Simulation summary

crystal; space group; system; theory; remark; calculated lowest direct band-gap energy E_dir [eV]; lab value
chalcopyrite lithium indium diselenide; I-42d; -; evGW0@r²SCAN; -; 3.129; LiInSe2 (Pna21): band gap 2.85 eV
LuInO3; P21/m; -; HSE06; -; 3.778; -
Cs2AgCl; P4/mmm; -; RS-DDH; -; 2.284; -
Si5Ge3Sn2; R3m; under an applied pressure of 4 GPa; HSE06; doubtful; 0.314; -
Ca3MgPAsI2; Pm; -; LDA; -; 1.485; -
Cu2MgSiS3Te; Cm; -; r²SCAN; -; 1.563; -
Pb3Sn2SeTe4; I4mm; -; HSE06; -; 0.536; -
sodium orthovanadate; I-42m; -; LDA+U; -; 4.239; -
Ba2CaSeO6; Fm-3m; -; r²SCAN; -; 2.999; -
germanium carbide; R-3m; -1.5% (10-10) biaxial strain; r²SCAN; -; 1.891; -
RbGaGeBr6; P312; with the lattice vectors of RbScGeBr6; DD-RSH-CAM; -; 4.457; -
nitrogen dioxide; Im-3; under an applied pressure of 3 GPa; rVV10; -; 2.553; -
K2GeSeTe; P21/m; -; HSE06; -; 1.764; -
Mg3Zn2Se2Te3; R3m; +2% (10-10) biaxial strain; DD-RSH-CAM; -; 2.202; -
Ca3S2Se; P-3m1; -3.6% (10-10) biaxial strain; HSE06; -; 3.683; -
BaSrCa2O2S2; P3m1; -; HSE06; -; 4.307; -